Computed values

Crystal, Space group, Case, Theory, Lowest optical phonon at the zone centre (negative if imaginary) [cm⁻¹]
Pb2GeSn, P-4m2, -, MACE-MPA-0 (machine-learned potential), 23.25
Fe2Co3PdNi2, Pmm2, -, EAM (force field), 124.3
ordered Ga0.5Al1.5S3, R3, -, PET-OMat-S (machine-learned potential), 107.1
zinc-blende gallium nitride, -, ε_biax = -1.2% in the (110) plane, PW91, 567.8
As1 Ga3 P2, Imm2, -, GGA-PBEsol, 84.61
Cd2 Cl1 Sb1, P3m1, -, GGA-PBE, 29.56
rhombohedral antimony, -, ε_biax = +2% in the (0001) plane, LDA, 83.23
zinc silicon nitride, R3m, cell parameters taken from ZnGeN2, GGA-PBE, 170.9